| Compound | System | Theory | Remark | Result |
|---|---|---|---|---|
| polar orthorhombic (Pca21) HfO2 with Gd on 12.5% of the cation sites, Ti on 6.25% of the cation sites and compensating vacancies on 3.12% of the O sites | stress-free, one quasi-random Hf26Gd4Ti2O62 cell, uniform polarization reversal with the polar and spacer layers swapping roles | r2SCAN+rVV10 | not checked against measurements; the polar phase is strongly distorted | ferroelectric switching barrier 60.4 meV per formula unit; energy of the polarization-reversed state with respect to the starting state, for a fixed dopant arrangement 54.2 meV per formula unit; Ps along c (ΔP/2) 39.6 μC/cm2 |
| HfO2:(Gd,F) in the polar Pca2₁ phase, 3.12% cation-site Gd and 1.56% anion-site F | stress-free, one quasi-random Hf31GdO63F cell, uniform polarization reversal through the tetragonal structure | DFT (LDA) | not checked against measurements | ferroelectric switching barrier 74.5 meV per formula unit; energy of the polarization-reversed state with respect to the starting state, for a fixed dopant arrangement 2.8 meV per formula unit; Ps along c (ΔP/2) 54.8 μC/cm2 |
| polar orthorhombic (Pca21) Hf0.5Zr0.5O2 with In on 12.5% of the cation sites and Ta on 12.5% of the cation sites | stress-free, one quasi-random Hf12Zr12In4Ta4O64 cell, uniform polarization reversal with the polar and spacer layers swapping roles | DFT-r2SCAN | not checked against measurements | ferroelectric switching barrier 37.0 meV per formula unit; energy of the polarization-reversed state with respect to the starting state, for a fixed dopant arrangement -0.8 meV per formula unit; Ps along c (ΔP/2) 50.7 μC/cm2 |
| polar orthorhombic (Pca21) Hf0.25Zr0.75O2 with uncompensated vacancies on 4.69% of the O sites | stress-free, one quasi-random Zr24Hf8O61 cell, uniform polarization reversal with oxygen crossing the cation planes, through Pbcm | HSE06 on r2SCAN+rVV10 geometries | not checked against measurements | ferroelectric switching barrier 146.9 meV per formula unit |
| Pca2₁ ZrO2 with Ce on 12.5% of the cation sites, clustered on neighbouring sites | stress-free, Zr28Ce4O64 cell, lowest unconstrained path found for polarization reversal in 32 formula units | HSE06 on r2SCAN+rVV10 geometries | not checked against measurements | ferroelectric switching barrier 21.6 meV per formula unit |
| polar orthorhombic ZrO2 (space group Pca2_1) with compensating V_O on 1.56% of O sites and La on 6.25% of cation sites, the dopants filling adjacent cation planes normal to the b axis in turn | stress-free, Zr30La2O63 cell, lowest unconstrained path found for polarization reversal in 32 formula units | r2SCAN+rVV10 | not checked against measurements | ferroelectric switching barrier 32.8 meV per formula unit |
| wurtzite AlN with Sc on 8.33% of the cation sites | (0001) film at +2% biaxial strain, one quasi-random Al44Sc4N48 cell, uniform polarization reversal through the layered hexagonal structure | r2SCAN+rVV10 | not checked against measurements | ferroelectric switching barrier 234.2 meV per formula unit; energy of the polarization-reversed state with respect to the starting state, for a fixed dopant arrangement 0.0 meV per formula unit |
| Ce-alloyed polar Pca2₁ HfO2 with Ce on 6.25% of cation sites | (111) film at -2% biaxial strain, one quasi-random Hf30Ce2O64 cell, lowest unconstrained path found for polarization reversal in 32 formula units | DFT (LDA) | not checked against measurements | ferroelectric switching barrier 34.2 meV per formula unit |
| Ti-alloyed polar Pca2₁ HfO2 with Ti on 6.25% of cation sites | (111) film at 0% biaxial strain, one quasi-random Hf30Ti2O64 cell, uniform polarization reversal with the polar and spacer layers swapping roles | DFT-PBEsol | not checked against measurements | ferroelectric switching barrier 69.6 meV per formula unit; energy of the polarization-reversed state with respect to the starting state, for a fixed dopant arrangement 0.0 meV per formula unit; Ps along c (ΔP/2) 54.6 μC/cm2 |
| wurtzite GaN with Yb on 4.17% of the cation sites | stress-free, one quasi-random Ga46Yb2N48 cell, uniform polarization reversal through the layered hexagonal structure | DFT-PBEsol | not checked against measurements | ferroelectric switching barrier 431.8 meV per formula unit; energy of the polarization-reversed state with respect to the starting state, for a fixed dopant arrangement 0.0 meV per formula unit; Ps along c (ΔP/2) 131.2 μC/cm2 |
| Gd-doped polar orthorhombic ZrO2 (Pca2₁) with Gd on 6.25% of cation sites and charge-compensating vacancies on 1.56% of O sites | (001) film at 0% biaxial strain, one quasi-random Zr30Gd2O63 cell, lowest unconstrained path found for polarization reversal in 32 formula units | DFT-r2SCAN | not checked against measurements | ferroelectric switching barrier 18.5 meV per formula unit |
| polar orthorhombic (space group No. 29) HfO2 with Zr on 75% of cation sites, the dopants arranged to fill adjacent cation planes normal to c in turn | stress-free, Zr24Hf8O64 cell, uniform polarization reversal with the polar and spacer layers swapping roles | DFT-r2SCAN | not checked against measurements; another path to the same state is lower | ferroelectric switching barrier 72.9 meV per formula unit |
| polar orthorhombic (Pca21) ZrO2 with Y on 6.25% of the cation sites and compensating vacancies on 1.56% of the O sites | (111) film at +2% biaxial strain, one quasi-random Zr30Y2O63 cell, uniform polarization reversal through the tetragonal structure | DFT (LDA) | not checked against measurements; the tetragonal structure is distorted | ferroelectric switching barrier 19.5 meV per formula unit; energy of the polarization-reversed state with respect to the starting state, for a fixed dopant arrangement 10.6 meV per formula unit; Ps along c (ΔP/2) 44.9 μC/cm2 |
| wurtzite GaN with Lu on 33.3% of the cation sites | stress-free, one quasi-random Ga32Lu16N48 cell, lowest unconstrained path found for polarization reversal in 48 formula units | r2SCAN+rVV10 | not checked against measurements | ferroelectric switching barrier 71.9 meV per formula unit |
| Ce-alloyed polar Pca2₁ Hf0.5Zr0.5O2 with Ce on 6.25% of cation sites | (111) film at +3% biaxial strain, one quasi-random Hf15Zr15Ce2O64 cell, uniform polarization reversal with oxygen crossing the cation planes, through Pbcm | r2SCAN+rVV10 | not checked against measurements | ferroelectric switching barrier 168.6 meV per formula unit; energy of the polarization-reversed state with respect to the starting state, for a fixed dopant arrangement -10.3 meV per formula unit; Ps along c (ΔP/2) 76.1 μC/cm2; Ps (⊥ film plane) 42.9 μC/cm2 |
| polar orthorhombic (Pca2_1) HfO2, La on 3.12% of cation sites, Sc on 3.12% of cation sites, compensating O vacancies on 1.56% of O sites | stress-free, one quasi-random Hf30LaScO63 cell, uniform polarization reversal with oxygen crossing the cation planes, through Pbcm | DFT-r2SCAN | not checked against measurements | ferroelectric switching barrier 167.6 meV per formula unit; energy of the polarization-reversed state with respect to the starting state, for a fixed dopant arrangement -2.4 meV per formula unit; Ps along c (ΔP/2) 67.7 μC/cm2 |
| Sb-doped polar orthorhombic Hf0.5Zr0.5O2 (Pca2₁) with Sb on 6.25% of cation sites and charge-compensating vacancies on 1.56% of O sites | stress-free, one quasi-random Hf15Zr15Sb2O63 cell, uniform polarization reversal through the tetragonal structure | DFT (LDA) | not checked against measurements; the tetragonal structure is distorted | ferroelectric switching barrier 52.3 meV per formula unit; energy of the polarization-reversed state with respect to the starting state, for a fixed dopant arrangement 36.0 meV per formula unit; Ps along c (ΔP/2) 49.2 μC/cm2 |
| polar orthorhombic (Pca2_1) Hf0.5Zr0.5O2, La on 6.25% of cation sites, Al on 6.25% of cation sites, compensating O vacancies on 3.12% of O sites | stress-free, one quasi-random Hf14Zr14La2Al2O62 cell, lowest unconstrained path found for polarization reversal in 32 formula units | DFT (LDA) | not checked against measurements; the polar phase is strongly distorted; the path passes a structure below both polar states | ferroelectric switching barrier 10.8 meV per formula unit |
| wurtzite ZnO doped with 33.3% Mg on the cation sites | stress-free, one quasi-random Zn32Mg16O48 cell, uniform polarization reversal through the layered hexagonal structure | HSE06 on r2SCAN+rVV10 geometries | not checked against measurements | ferroelectric switching barrier 70.0 meV per formula unit |
| wurtzite Al0.75Sc0.25N doped with 8.33% La on the cation sites | (0001) film at 0% biaxial strain, one quasi-random Al32Sc12La4N48 cell, lowest unconstrained path found for polarization reversal in 48 formula units | DFT (LDA) | not checked against measurements | ferroelectric switching barrier 65.3 meV per formula unit |
| Gd-doped polar orthorhombic HfO2 (Pca2₁) with Gd on 12.5% of cation sites and charge-compensating vacancies on 3.12% of O sites | stress-free, one quasi-random Hf28Gd4O62 cell, uniform polarization reversal with the polar and spacer layers swapping roles | r2SCAN+rVV10 | not checked against measurements | ferroelectric switching barrier 50.8 meV per formula unit; energy of the polarization-reversed state with respect to the starting state, for a fixed dopant arrangement 44.9 meV per formula unit; Ps along c (ΔP/2) 42.9 μC/cm2 |
| wurtzite AlN doped with 33.3% Gd on the cation sites | (0001) film at -1% biaxial strain, one quasi-random Al32Gd16N48 cell, lowest unconstrained path found for polarization reversal in 48 formula units | r2SCAN+rVV10 | not checked against measurements | ferroelectric switching barrier 23.7 meV per formula unit |
| wurtzite AlN doped with 8.33% Nd on the cation sites | stress-free, one quasi-random Al44Nd4N48 cell, uniform polarization reversal through the layered hexagonal structure | r2SCAN+rVV10 | not checked against measurements | ferroelectric switching barrier 260.5 meV per formula unit; energy of the polarization-reversed state with respect to the starting state, for a fixed dopant arrangement 1.0 meV per formula unit; Ps along c (ΔP/2) 127.4 μC/cm2 |
| polar orthorhombic (Pca2_1) ZrO2, Y on 6.25% of cation sites, Ti on 3.12% of cation sites, compensating O vacancies on 1.56% of O sites | stress-free, one quasi-random Zr29Y2TiO63 cell, uniform polarization reversal through the tetragonal structure | r2SCAN+rVV10 | not checked against measurements | ferroelectric switching barrier 21.0 meV per formula unit; energy of the polarization-reversed state with respect to the starting state, for a fixed dopant arrangement 0.0 meV per formula unit; Ps along c (ΔP/2) 48.0 μC/cm2 |
| polar o-phase of Hf0.5Zr0.5O2 (Pca2₁) | (001) film at 0% biaxial strain, one quasi-random Hf16Zr16O64 cell, uniform polarization reversal with oxygen crossing the cation planes, through Pbcm | DFT-r2SCAN | not checked against measurements | ferroelectric switching barrier 164.5 meV per formula unit; Ps along c (ΔP/2) 68.5 μC/cm2 |
| Hf0.5Zr0.5O2:(Ta,N) in the polar Pca2₁ phase, 3.12% cation-site Ta and 1.56% anion-site N | stress-free, one quasi-random Zr16Hf15TaO63N cell, uniform polarization reversal with oxygen crossing the cation planes, through Pbcm | HSE06 on r2SCAN+rVV10 geometries | not checked against measurements | ferroelectric switching barrier 177.3 meV per formula unit |
| Mg-doped polar orthorhombic ZrO2 (Pca2₁) with Mg on 3.12% of cation sites and charge-compensating vacancies on 1.56% of O sites | (001) film at +1% biaxial strain, one quasi-random Zr31MgO63 cell, lowest unconstrained path found for polarization reversal in 32 formula units | DFT-PBEsol | not checked against measurements; the path passes a structure below both polar states; its saddle is one of uniform reversal | ferroelectric switching barrier 25.5 meV per formula unit |
| wurtzite AlN doped with 8.33% La on the cation sites | stress-free, one quasi-random Al44La4N48 cell, uniform polarization reversal through the layered hexagonal structure | DFT-r2SCAN | not checked against measurements | ferroelectric switching barrier 282.6 meV per formula unit; energy of the polarization-reversed state with respect to the starting state, for a fixed dopant arrangement 1.0 meV per formula unit; Ps along c (ΔP/2) 127.0 μC/cm2 |
| polar orthorhombic (Pca21) HfO2 with 12.5% Ce on the cation sites, the dopants filling adjacent cation planes in turn, normal to the a axis | stress-free, Hf28Ce4O64 cell, uniform polarization reversal with the polar and spacer layers swapping roles | HSE06 on r2SCAN+rVV10 geometries | not checked against measurements; may be too low, as this method's own top may lie elsewhere; another path to the same state is lower | ferroelectric switching barrier 38.0 meV per formula unit |
| wurtzite Al0.75Sc0.25N doped with 2.08% La on the cation sites | stress-free, one quasi-random Al35Sc12LaN48 cell, uniform polarization reversal through the layered hexagonal structure | DFT-PBEsol | not checked against measurements | ferroelectric switching barrier 106.2 meV per formula unit; energy of the polarization-reversed state with respect to the starting state, for a fixed dopant arrangement 11.0 meV per formula unit; Ps along c (ΔP/2) 115.3 μC/cm2 |
| Pb-doped polar orthorhombic HfO2 (Pca2₁) with Pb on 3.12% of cation sites and charge-compensating vacancies on 1.56% of O sites | stress-free, one quasi-random Hf31PbO63 cell, uniform polarization reversal with oxygen crossing the cation planes, through Pbcm | HSE06 on r2SCAN+rVV10 geometries | not checked against measurements | ferroelectric switching barrier 188.8 meV per formula unit |
| Ti-alloyed polar Pca2₁ ZrO2 with Ti on 6.25% of cation sites | (001) film at +3% biaxial strain, one quasi-random Zr30Ti2O64 cell, uniform polarization reversal with oxygen crossing the cation planes, through Pbcm | HSE06 on r2SCAN+rVV10 geometries | not checked against measurements | ferroelectric switching barrier 211.5 meV per formula unit |